crystal & method & remark & result \\
\hline
a single Al adatom on Ag(111) under 3% of biaxial tension & transition-state theory on RPBE with r²SCAN+rVV10's prefactor & not checked against measurements; only a scale, as the barrier is under 3 kT & site-to-site jump frequency per path along the easiest direction at 25 °C 2.2e+12 s⁻¹; site-to-site jump frequency per path along the easiest direction at 100 °C 2.3e+12 s⁻¹; site-to-site jump frequency per path along the easiest direction at 250 °C 2.5e+12 s⁻¹; site-to-site jump frequency per path along the easiest direction at 400 °C 2.5e+12 s⁻¹ \\
individual Sb atom on the (100) surface of Al & transition-state theory on r²SCAN+rVV10 & this method missed its lab check on barriers & site-to-site jump frequency per path along the easiest direction at 25 °C 0.29 s⁻¹; site-to-site jump frequency per path along the easiest direction at 100 °C 110 s⁻¹; site-to-site jump frequency per path along the easiest direction at 250 °C 95000 s⁻¹; site-to-site jump frequency per path along the easiest direction at 400 °C 4e+06 s⁻¹ \\
individual Mn atom on the (111) surface of Rh & transition-state theory on RPBE with PBEsol's prefactor & the same calculation in r2SCAN+rVV10 missed its lab check on barriers & site-to-site jump frequency per path along the easiest direction at 25 °C 2.7e+10 s⁻¹; site-to-site jump frequency per path along the easiest direction at 100 °C 6.5e+10 s⁻¹ \\
one Ag atom adsorbed on the Au(111) slab with an applied equibiaxial tensile strain of 3% & transition-state theory on PBEsol with r²SCAN+rVV10's prefactor & not checked against measurements; only a scale, as the barrier is under 3 kT & site-to-site jump frequency per path along the easiest direction at 250 °C 1.6e+11 s⁻¹; site-to-site jump frequency per path along the easiest direction at 400 °C 2.8e+11 s⁻¹ \\
one Al atom adsorbed on the Cu(100) slab with an applied equibiaxial tensile strain of 3% & transition-state theory on RPBE with r²SCAN+rVV10's prefactor & not checked against measurements & site-to-site jump frequency per path along the easiest direction at 25 °C 8100 s⁻¹; site-to-site jump frequency per path along the easiest direction at 100 °C 500000 s⁻¹; site-to-site jump frequency per path along the easiest direction at 250 °C 5.5e+07 s⁻¹; site-to-site jump frequency per path along the easiest direction at 400 °C 7.5e+08 s⁻¹ \\